Computed values

[r2SCAN+rVV10] orthorhombic Ba₂InAs₂F (space group P2₁2₁2₁): magnetization M = 0.00 Bohr magnetons per atom
[r2SCANh] Ti4Sn11WO32 (space group Fmm2): magnetization M = 0.00 Bohr magnetons per atom
[r2SCAN+rVV10] rhombohedral CaTh₂N₃F (space group R3̄m): magnetization M = 0.00 Bohr magnetons per atom
[GGA-PBEsol] orthorhombic TaNiB₂ (space group Cmcm): magnetization M = 0.00 Bohr magnetons per atom
[r2SCAN+rVV10] tetragonal ThScBi (space group I4/mmm): magnetization M = 0.00 Bohr magnetons per atom
[HSE06 hybrid DFT] tetragonal LaMo₆O₁₂ (space group I4/m): magnetization M = 0.00 Bohr magnetons per atom
[HSE06 hybrid DFT] La12AgCu11O36 (space group P-1) (remark: the magnetic order is undecided): magnetization M = 0.00 Bohr magnetons per atom
[r2SCAN meta-GGA] monoclinic KGaSe₂ (space group C2/c): magnetization M = 0.00 Bohr magnetons per atom
[r2SCAN meta-GGA] triclinic TlZnBO₃ (space group P1̄): magnetization M = 0.00 Bohr magnetons per atom
[r2SCAN+rVV10] orthorhombic RbHgF₃ (space group Pnma): magnetization M = 0.00 Bohr magnetons per atom
[r2SCAN+D4] monoclinic HfTe₄ (space group P2₁/m): magnetization M = 0.00 Bohr magnetons per atom
[r2SCAN meta-GGA] monoclinic ordered LiBaMgAlGe₀.₅Si₀.₅N₄ (space group C2): magnetization M = 0.00 Bohr magnetons per atom